LaIr2Al9 (I41/amd, no. 141) / DFT (r2SCAN) / ρ 6.35 g/cm³ / energy above the convex hull of competing phases 20 meV per atom / cohesive energy of the solid 4.85 eV atom⁻¹ / total DOS at the Fermi energy 0.38 per eV per atom
(001) RbLaIr4Ge2Si2 surface (P4/mmm, no. 123) / DFT (r2SCAN) / vacuum work function 1.02 eV
La3NbO7 (Cmcm, no. 63) / a search for hops corrected in HSE06 (with a learned potential, which alone relaxed some or all structures) (remark: here with no correction for the supercell's size) / Em(V_O) along the lowest-barrier path (HSE06) 0.84 eV
CaC4 (Cmcm, no. 63) / hybrid DFT (HSE06) / calculated VBM–CBM gap 0.00 eV
MgP2 (P41212, no. 92) / DD-RSH-CAM / calculated VBM–CBM gap 2.41 eV
Sr3MgHfSi3O12 (Ia-3, no. 206) / DFT (r2SCAN) / shear modulus 78 GPa / Young modulus 196 GPa
Sc2TeO6 (P321, no. 150) / r²SCAN+rVV10 / magnetization M 0.00 Bohr magnetons per atom
W18MoS35 (P3m1) / r²SCAN+rVV10 (remark: the magnetic order is undecided) / magnetization M 0.04 Bohr magnetons per atom
Cu6NbO8 (I422, no. 97) / DFT (r2SCAN) / elongation of the equilibrium crystal habit 1 / flatness of the crystal's equilibrium form 1.08 / area fraction of the dominant facet family in the Wulff shape 68 % / average surface energy of the equilibrium crystal shape 0.48 J/m2 / formation energy E_f of 5 nm NPs -1.067 eV atom⁻¹ / sphericity Ψ of the equilibrium particle shape 0.91
Zn2GeTe4 (P-3m1), (11-20) surface / r²SCAN+rVV10 / vacuum work function 4.95 eV
Ag2HgGeSeS3 (Cm), (11-1) surface / DFT (r2SCAN) / γ_surf 0.32 J/m2
MgTe2 (P-3m1, no. 164) / rev-vdW-DF2 / enthalpy of formation -0.33 eV atom⁻¹
NiIr7 (Fm-3m) / DFT (r2SCAN) / shear modulus 207 GPa / Young modulus 519 GPa
Zr2Ni3Si (P63/mmc) / r²SCAN, from the Fermi surface / mean plasma frequency 2.62 eV
La2ZrTe4Se (Pnma, no. 62), start: r²SCAN / GW (G0W0 from r²SCAN) / calculated VBM–CBM gap 1.40 eV
Li3BiZn2O6 (C2/m) / DFT (r2SCAN) / enthalpy of formation -1.64 eV atom⁻¹
Ca3Pd12Ag (Im-3m, no. 229) / BEEF-vdW / ρ 8.82 g/cm³ / total DOS at the Fermi energy 1.17 per eV per atom
(112) Cr3Si4 surface (I4/mmm, no. 139), no spin / DFT (r2SCAN) / γ_surf 2.24 J/m2
RaTiO3 (P63/mmc, no. 194) / r²SCAN+rVV10 / B0 155 GPa
Mg2CdAs2 (Pmma) / r²SCANh / V/N 24.3 Å³ per atom
Cd7(BO3)4 (P21/c, no. 14), neutral Cd monovacancy (V_Cd) / DFT (r2SCAN) / net moment change per monovacancy (ΔM_vac) 0.00 Bohr magnetons
Ni5Si3 (Pbam) / DFT (r2SCAN) / V/N 10.7 Å³ per atom
ordered In0.5Al0.5F2 (Cmcm, no. 63) / DFT (r2SCAN) / magnetization M 0.00 Bohr magnetons per atom
(013) AcSnGe surface (Imma, no. 74) / DFT (r2SCAN) (remark: perhaps lowered by a distortion) / γ_surf 0.49 J/m2